formula	symmetry	case	functional	remark	result
OsPt6Ni	P4/mmm	-	PBEsol	-	calculated band gap 0.00 eV
POCl3	Pmn21	at 3 GPa	OFR2	-	threshold energy for strong absorption (10 per micrometer) 5.638 eV; optical reflectivity at a wavelength of 589 nm 8.530 %; optical constant n at 589 nm 1.825; extinction coefficient at 589 nm 0.000; optical constant n at 193 nm 2.300; extinction coefficient at 193 nm 0.495
VRu5ZrN7	R3m	-	PBEsol+DMFT	-	largest screened d-shell local moment in the paramagnetic phase 0.290 μB; largest unscreened (instantaneous) d-shell local moment 1.536 μB; quasiparticle mass enhancement factor m*/m_b 1.294
BaTiSe3 (barium titanium selenide)	P63/mmc	-	r2SCAN	doubtful	mean density of states in a window of roughly ±0.2 eV centred on E_F 0.272 states/eV per atom